Formula	Symmetry	Case	Method	Remark	Result
AuInS	P2<sub>1</sub>/c, monoclinic	electron self-trapping	DFT (r2SCAN)	no self-trapped carrier was found	trapping energy 0.00 eV
NaO<sub>4</sub>PrTi	P4/nmm, tetragonal	neutral Na vacancy defect, Na-rich growth conditions	DFT (r2SCAN)	-	formation energy before geometry optimization 4.84 eV
cubic perovskite SrNbO3	Pm-3m	dilute Pd solute	DFT (r2SCAN)	it replaces Sr; with a chemical potential of -1.44 eV for the replaced atom	dissolution energy from the elemental solute 3.25 eV
NaCl-type SSr	-	self-trapped hole polaron	r2SCAN+rVV10	no self-trapped carrier was found	trapping energy 0.00 eV
(100) CoIrZn<sub>6</sub> surface	Pmm2, orthorhombic	top layer CoZn<sub>3</sub>, then IrZn<sub>3</sub> and, on the other side, top layer IrZn<sub>3</sub>, then CoZn<sub>3</sub>	DFT (r2SCAN)	-	mean surface energy γ 1.22 J m⁻²; mean direction-averaged surface stress (tensile positive) 3.2 N/m
(001) K2NiF4-type Ca<sub>2</sub>O<sub>4</sub>Si surface	-	top layer O, then Ca	DFT (r2SCAN)	-	outward shift δz of outer O atoms with respect to mid-slab 0.00 angstrom
Cu<sub>2</sub>O<sub>2</sub>Sr	I4<sub>1</sub>/amd, tetragonal	O vacancy defect, under the most favorable growth conditions for the defect	r2SCAN with HSE06 band edges	further charges may be stable	E<sub>form</sub> at the VBM (q = +2) 1.07 eV; E<sub>form</sub> at the VBM (q = +1) 1.62 eV; E<sub>form</sub> at the VBM (q = 0) 2.59 eV; E<sub>form</sub> at the VBM (q = -1) 5.76 eV; E<sub>form</sub> at the VBM (q = -2) 8.87 eV; E<sub>form</sub> at the VBM (q = -3) 12.24 eV
CaHNaO<sub>4</sub>Si	P2<sub>1</sub>, monoclinic	N at the O position, Wyckoff position 2a (0.29, 0.69, 0.29)	hybrid DFT (HSE06)	further charges may be stable	(+/2+) defect level above the top of the valence band 0.94 eV; (+/2+) defect level below the bottom of the conduction band 5.36 eV; (-/+) defect level above the top of the valence band 2.30 eV; (-/+) defect level below the bottom of the conduction band 3.99 eV
ordered Ba<sub>0.5</sub>Sr<sub>0.5</sub>ZnOSe	P3m1, trigonal	K at the Ba position, under the most favorable growth conditions for the defect	r2SCAN with HSE06 band edges	further charges may be stable	E<sub>form</sub> at the VBM (q = 0) 1.57 eV; E<sub>form</sub> at the VBM (q = -1) 2.03 eV
Ba<sub>2</sub>GaTe<sub>5</sub>Y	Cmc2<sub>1</sub>, orthorhombic	Mg at the Y position, under the most favorable growth conditions for the defect	r2SCAN+rVV10 with HSE06 band edges	-	defect formation enthalpy with the Fermi energy at midgap 0.62 eV
(101) MgO<sub>3</sub>Sn<sub>2</sub> surface	Pnma, orthorhombic	top layer Sn (out of SnO), then O (out of Sn<sub>2</sub>O), Sn, O, Mg, O, 2 Sn (out of Sn<sub>2</sub>O), O (out of SnO) and O	DFT (r2SCAN)	-	computed surface band gap 1.28 eV
(010) La<sub>2</sub>N<sub>5</sub>TiV surface	Cmc2<sub>1</sub>, orthorhombic	top layer a half layer of N, then N, from the bulk band edges	DFT (r2SCAN)	-	CBM depth below vacuum 4.27 eV
NaYRuH6	F-43m	Ru on Y's site	r2SCAN with HSE06 band edges	further charges may be stable	unpaired electron number in the q = +1 state 2; unpaired electron number in the q = 0 state 1; unpaired electron number in the q = -1 state 0.00; unpaired electron number in the q = -2 state 1
AlBa<sub>2</sub>Se<sub>5</sub>Y	P-1, triclinic	Al vacancy defect	r2SCAN+rVV10 with HSE06 band edges	further charges may be stable	unpaired electron number in the q = +1 state 0.00; unpaired electron number in the q = -1 state 0.00; unpaired electron number in the q = -2 state 1; unpaired electron number in the q = -3 state 0.00
O<sub>14</sub>Pb<sub>5</sub>Ti<sub>5</sub>	P1, triclinic	O vacancy defect, Wyckoff position 1a (0.8, 0.89, 0.59)	DD-RSH-CAM	-	(2+/4+) defect level above the top of the valence band 0.62 eV; (2+/4+) defect level below the bottom of the conduction band 1.24 eV
corundum Al<sub>2</sub>O<sub>3</sub>	-	Na<sub>i</sub> migration, 1+ charge state	DFT (r2SCAN)	this method missed its lab check	diffusion barrier in the (0 0 1) plane 2.71 eV
(101) Ba<sub>3</sub>GeO surface	I4/mcm, tetragonal	top layer a half layer of BaGe, then Ba	r2SCAN+rVV10	-	outward shift δz of outer Ba atoms with respect to mid-slab -0.41 angstrom; outward shift δz of outer Ge atoms with respect to mid-slab -0.50 angstrom
(10-10) Nb<sub>3</sub>RuS<sub>6</sub> surface	P6<sub>3</sub>22, hexagonal	top layer a half layer of Nb<sub>2</sub>S<sub>4</sub>, then RuNb<sub>2</sub>S<sub>4</sub>	DFT (r2SCAN)	-	directionally averaged tensile surface stress 0.4 N/m
ordered Ge<sub>0.25</sub>Si<sub>0.75</sub>O<sub>2</sub>	P3<sub>2</sub>21, trigonal	O self-interstitial, under the most favorable growth conditions for the defect	r2SCAN with HSE06 band edges	-	defect formation enthalpy with the Fermi energy at midgap 3.22 eV
(001) BrF<sub>3</sub>RbSb surface	P-1, triclinic	top layer Br, then Sb, from the bulk band edges	hybrid DFT (HSE06)	-	VBM depth below vacuum 7.21 eV
diamond-cubic Si	-	Al<sub>i</sub> migration, 1+ charge state	CCSD(T) embedded in RPA+	The program warned of gap_may_close; The program warned of embedding_orbital_count_uncertain and gap_may_close	energy barrier E<sub>mig</sub> for migration at least along [1 0 -1] 1.23 eV
(201) InNb<sub>2</sub>O<sub>6</sub> surface	C2/m, monoclinic	top layer O, then O and InNb<sub>2</sub>O<sub>2</sub>	DFT (r2SCAN)	-	directionally averaged tensile surface stress 1.6 N/m
(01-12) Hf<sub>2</sub>Ru<sub>3</sub>Sb<sub>2</sub> surface	R3m, rhombohedral	top layer a half layer of Ru, then 2 Hf, from the bulk band edges	DFT (r2SCAN)	-	CBM depth below vacuum 2.85 eV
(0001) C<sub>4</sub>Hf<sub>3</sub>Mo surface	R-3m, rhombohedral	top layer a half layer of Mo, then C	DFT (r2SCAN)	-	directionally averaged tensile surface stress -1.8 N/m
(100) BaCoF<sub>5</sub> surface	P2<sub>1</sub>2<sub>1</sub>2<sub>1</sub>, orthorhombic	top layer F, then F (out of CoF), Ba, Co (out of CoF) and F	r2SCAN+U	-	specific surface energy 0.54 J m⁻²
MnB	Cmcm	(001) surface, ending in MnB over MnB	DFT (r2SCAN)	-	directionally averaged tensile surface stress 2.8 N/m
spinel In<sub>2</sub>S<sub>4</sub>Zn	-	Sm at the In position, under the most favorable growth conditions for the defect	r2SCAN with HSE06 band edges	-	defect formation enthalpy with the Fermi energy at midgap 0.86 eV
triclinic BO<sub>3</sub>Sm	-	N at the O position, Wyckoff position 2i (0.38, 0.83, 0.8), at the chemical potential limit that most favours the defect	r2SCAN with HSE06 band edges	-	E<sub>form</sub> at the VBM (q = +1) 1.52 eV; E<sub>form</sub> at the VBM (q = 0) 2.50 eV; E<sub>form</sub> at the VBM (q = -1) 4.91 eV
(001) In<sub>2</sub>SeTe<sub>3</sub>Zn surface	P1, triclinic	top layer a half layer of In, then 2 Te, from the bulk band edges	r2SCAN+rVV10	-	CBM depth below vacuum 3.80 eV
(10-11) kagome Fe<sub>3</sub>Sn<sub>2</sub> surface	-	top layer Sn, then Fe	DFT (r2SCAN)	-	workfunction 4.58 eV
BaO<sub>3</sub>Zn<sub>2</sub>	Immm, orthorhombic	Zn self-interstitial	DD-RSH-CAM	further charges may be stable	(0/2+) defect level above the top of the valence band 3.76 eV; (0/2+) defect level below the bottom of the conduction band 0.65 eV
chalcopyrite As<sub>2</sub>MgSn	I-42d, tetragonal	Al at the Sn position, under the most favorable growth conditions for the defect	r2SCAN+rVV10 with HSE06 band edges	-	defect formation enthalpy with the Fermi energy at midgap 0.50 eV